Simulation summary

Ba3PdAl10O20 (No. 12), hole carriers by HSE06 + spin-orbit coupling -> peak thermoelectric power factor per relaxation time at 300 K 6.6 ×10¹⁰ W/(m K² s), peak thermoelectric power factor per relaxation time at 600 K 9.3 ×10¹⁰ W/(m K² s), peak thermoelectric power factor per relaxation time at 900 K 11 ×10¹⁰ W/(m K² s)